Computed values

La₃YSe₆ (space group P3m1); GGA-PBEsol; elastic tensor component C13 48.57 GPa; elastic tensor component C33 49.34 GPa; elastic tensor component C44 35.51 GPa; Hill-averaged Poisson ratio 0.369; longitudinal wave velocity of the polycrystalline aggregate 3.579 km/s; transverse sound velocity vt of the polycrystalline aggregate 1.630 km/s
ordered K₀.₅Na₀.₅PbBr₃ (space group R3); r2SCAN meta-GGA (remark: doubtful); electron effective mass m* 0.67 m₀
NaScSeTe (space group R3m); vdW-DF-C09; electron effective mass m* 0.62 m₀
TiNiB (space group Cmcm); BEEF-vdW; density of states N(E) averaged over approximately EF ± 0.2 eV 0.608 states/eV per atom
Nb2S5 (space group C2/c); r2SCAN meta-GGA; electron effective mass m* 0.27 m₀
RbHg₂InSe₄ (space group I222); AM05; computed min. direct gap 1.578 eV
Zr₃N₂ (space group R3̄m); HSE06 hybrid DFT; mean atomic volume 14.4 Å3/atom
WSe₃ (space group Pm3̄m), +2.4% biaxial strain in the (001) plane; SOGGA11 (remark: doubtful); lowest optical phonon frequency at Γ (imaginary shown as negative) -81.28 1/cm
CdIn₂SnO₆ (space group R3), +3% uniaxial strain along [1-100]; SevenNet-0 (machine-learned potential); ΔE vs. the undeformed cell 5.136 meV per atom; longitudinal stress in uniaxial tension (+) or compression (−) 4.063 GPa
Ti₂Rh₂BiAs (space group P4̄m2); HSE06 hybrid DFT (remark: doubtful); electron effective mass m* 3.81 m₀
ordered Sc₀.₂₅Ga₀.₅Al₀.₂₅N (space group I4̄); r2SCAN meta-GGA; static relative permittivity 10.4
TaCu₂ (space group I4/mmm); PET-OMat-S (machine-learned potential); mean atomic volume 14.0 Å3/atom
KNaTeBr₂Cl₄ (space group C2); DFT-LDA (remark: doubtful: it includes the strain energy of another functional's geometry); mixing energy relative to KNaTeBr₆ and KNaTeCl₆ in the P312 structure -1.475 meV per atom
ZrNbSb (space group I4/mmm), -2% biaxial strain in the (100) plane; HSE06 hybrid DFT; mean atomic volume 20.7 Å3/atom
Ba3SrTaNbS9 (space group P3m1); GGA-PBEsol; electron effective mass m* 0.30 m₀
AuSnSb (space group P3m1), at 1.5 GPa; HSE06 hybrid DFT; lowest optical phonon frequency at Γ (imaginary shown as negative) 91.91 1/cm